{"formula": "HfVTa4Nb4", "sg": "P-1", "xc": "r²SCAN", "DOS near EF (about ±0.4 eV) [states/eV per atom]": 1.347, "Voigt–Reuss–Hill shear modulus [GPa]": 46.44, "aggregate Young's modulus Y (VRH) [GPa]": 128.1, "ω_max(Γ) of the simulation cell [cm-1]": 191.9, "enthalpy of mixing ΔH_mix from the C2/m end members VTa2Nb2 and HfTa2Nb2 [meV/atom]": 2.212, "Poisson's ratio νH in the Hill approximation": 0.379}
{"formula": "Rb2Li2ThO4", "sg": "C2/m", "case": "+1.5% biaxial strain in the (010) plane", "xc": "r2SCAN+D3(BJ)-ATM", "strain energy [meV/atom]": 2.920, "mean in-plane stress (negative in compression) [GPa]": 1.897}
{"formula": "YTiNb2Ge2", "sg": "P4mm", "xc": "HSEsol", "atomic volume [Å^3/atom]": 19}
{"formula": "monoclinic Ni2Ir2V", "sg": "C2/m", "xc": "HSE", "Voigt–Reuss–Hill shear modulus [GPa]": 125.0, "aggregate Young's modulus Y (VRH) [GPa]": 328.9, "Poisson's ratio νH in the Hill approximation": 0.315, "speed of sound (longitudinal, polycrystalline) [km/s]": 5.584, "transverse acoustic velocity vT in polycrystalline form [km/s]": 2.900, "Debye temperature (elastic) [K]": 418.0}
{"formula": "GeSbTe3", "sg": "R3m", "case": "-2.4% uniaxial strain along [1-100]", "xc": "DFT-LDA", "lowest zone-center optical phonon frequency (negative if imaginary) [cm-1]": 47.05}
{"formula": "Ti2WNi", "sg": "Fm-3m", "xc": "HSE", "bulk modulus K [GPa]": 188}
{"formula": "hexagonal LiBC", "sg": "P-6m2", "xc": "PET-OMAD-S (machine-learned potential)", "atomic volume [Å^3/atom]": 8}
{"formula": "SrAlGaB2O7", "sg": "R3", "case": "+1.5% biaxial strain in the (0001) plane", "xc": "DFT-LDA", "calculated electronic band gap [eV]": 4.2}
{"formula": "tetragonal Rb2CsTeF", "sg": "P4/mmm", "xc": "GGA-PBEsol", "lowest zone-center optical phonon frequency (negative if imaginary) [cm-1]": 37.93, "relative permittivity εr (electronic contribution, averaged over directions)": 3.993, "direction-averaged n(0)": 1.998}
{"formula": "rhombohedral ordered Mg0.5Zn0.5Se", "sg": "R3m", "xc": "r2SCAN+rVV10", "remark": "doubtful: it includes the strain energy of another functional's geometry", "formation energy from the elements [eV atom⁻¹]": -1.1}
{"formula": "hR24-WB3", "xc": "BLYP", "formation energy from the elements [eV atom⁻¹]": -0.3}
{"formula": "tetragonal Rh2BaSb2", "sg": "I4/mmm", "xc": "HSE", "remark": "without LO-TO splitting", "ω_max(Γ) [cm-1]": 228}
{"formula": "rhombohedral Sb2S2Se", "sg": "R-3m", "xc": "optB86b-vdW", "atomic volume [Å^3/atom]": 25}
{"formula": "SnSiO4", "sg": "I-4", "case": "-3.6% uniaxial strain along [100]", "xc": "DFT-LDA", "strain energy [meV/atom]": 1.453, "uniaxial stress (tension positive) [GPa]": -0.764}
{"formula": "CsRbLiRhBr6", "sg": "P3m1", "case": "+1.5% biaxial strain in the (11-20) plane", "xc": "GLLB-SC", "calculated Eg^dir [eV]": 2.865}
{"formula": "In4NSb3", "sg": "Pmm2", "xc": "PET-OMat-S (machine-learned potential)", "remark": "without LO-TO splitting", "ω_max(Γ) [cm-1]": 442}